DFT results

[a relaxation time of 10 fs in r²SCAN with spin-orbit coupling] NdZnAsO (No. 129): (S²σ)_max for electron doping (CRTA, τ = 10 fs, T = 600 K) = 13.7 μW/(cm K²), maximum p-type power factor at 600 K (τ = 10 fs) = 34.7 μW/(cm K²)
[r²SCAN+rVV10 with independent particles and HSE06's gap, at long wavelengths] copper iodide CuI7 (No. 1), gap: HSE06, wavelength: 589, thickness: 500: long-wavelength refractive index (IPA) = 3.17, Δn(ω→0) in the IPA = 2.318